Calculated properties

With HSE06+D3, we obtain for AlAsSiS (space group P3m1) a calculated Eg^dir of 2.874 eV and a harmonic average of the effective mass of holes over crystal directions of 0.542 m_0.
With r2SCAN+D3(BJ)-ATM, we obtain for Ca2ZrO4(1 0 0) (space group Pbam) (slab thickness = 8.5 Å) a calculated Eg^dir of 2.910 eV.
Calculations on the (010) surface of InGa4As4Sb (space group Cm) (4.1 Å film) with HSE yield a calculated Eg^dir of 2.227 eV.
Calculations on TiSn3S7Se (space group Pm) with HSE06+D3 yield a calculated Eg^dir of 1.469 eV.